Computed values

- Co2Cu2Al [R-3m]: MACE-MPA-0 (machine-learned potential) VRH shear modulus G 51.75 GPa, Hill-averaged Young's modulus 137.7 GPa, C11 231.0 GPa, C12 103.3 GPa, C13 71.25 GPa, C33 263.8 GPa
- PuSbTe(100) [P4/nmm, #129], 6.4 Å thick film: PBEsol average nearest-neighbor distance 3.037 Å, geometric slab thickness excluding atomic radii 4.347 Å, closest atom–atom distance 2.995 Å
- Sc5SnBi4(001) [I4/m, #87], 8.9 Å thick film: LDA (remark: doubtful: it includes the strain energy of another functional's geometry) γ_surf 0.7 J/m2
- HfAgZn(110) [I4mm, #107], 10.8 Å thick film: HSE03 (remark: doubtful: it includes the strain energy of another functional's geometry) γ_surf 1.4 J/m2
- Ta5Rh4Pt(110) [P4/mmm, #123], 8.0 Å thick film: vdW-DF3-opt1 (remark: doubtful: it includes the strain energy of another functional's geometry) γ_surf 3.0 J/m2
- Zr3WN6 [Cmc21, #36]: HSE06 theoretical E_gap 2.6 eV
- TiTa(100) [P4/nmm, #129], 8.2 Å thick film: SevenNet-l3i5 (machine-learned potential) γ_surf 1.8 J/m2
- CrRh8, (100) film, about 8 Å thick ({110} on the underlying cubic axes), with Au for the outermost Rh: TM density of states within about 0.2 eV of the Fermi energy 1.160 states/eV per atom, spin polarization P close to the Fermi level 21.81 %, largest atomic spin magnetic moment 1.903 μB